DFT results

PET-OMAD-S (machine-learned potential) predicts that Sr₂RuGa (R3m, #160) has a cell volume per atom of 32.2 Å3/atom. SCAN predicts that HfRuCu₄ (F4̄3m, #216) has a cell volume per atom of 12.9 Å3/atom.